First-principles data

r2SCAN+rVV10 run on rhombohedral francium platinum selenide FrPt2Se3 (R-3m, #166) finished: electron mass m* in the basal (ab) plane = 0.34 mₑ, effective electron mass in the c direction = 0.89 mₑ
r2SCAN run on triclinic lithium indium niobium chloride LiInNb3Cl9 (P-1, #2) finished: effective electron mass at 19° to the a* axis = 7.9 mₑ, electron effective mass at 10° from [011] = 14 mₑ, electron effective mass at 22° from [01−1] = 24 mₑ
r2SCAN run on monoclinic Cu2C5NH4SCl (Pc, #7) finished: effective electron mass in the b direction = 1.8 mₑ, effective electron mass along c* = 2.1 mₑ, electron m* (∥ a) = 3.6 mₑ
r2SCAN+rVV10 run on K3BeZr6Cl15 (C2/c) finished: effective electron mass at 9° to the a direction = 11 mₑ, effective electron mass in the b direction = 12 mₑ
r2SCAN+rVV10 run on CsHF (I4/mmm) finished: electron mass m* in the basal (ab) plane = 0.90 mₑ, effective electron mass in the c direction = 0.65 mₑ
r2SCAN+rVV10 run on monoclinic potassium indium chloride K4InCl5 (C2/m, #12) finished: effective electron mass in the b direction = 0.72 mₑ, effective electron mass at 4° to the a direction = 6.5 mₑ, effective mass of electrons at an angle of 4° to the normal of the ab plane = 35 mₑ
r2SCAN run on monoclinic S6Se2V5 (C2/m, #12) finished: effective mass of electrons at an angle of 11° to the normal of the ab plane = 1.8 mₑ, effective electron mass in the b direction = 2.7 mₑ, effective electron mass at 11° to the a direction = 4.3 mₑ
r2SCAN run on rhombohedral B2Ga2O7Sr (R32, #155) finished: electron mass m* in the basal (ab) plane = 0.57 mₑ, effective electron mass in the c direction = 0.55 mₑ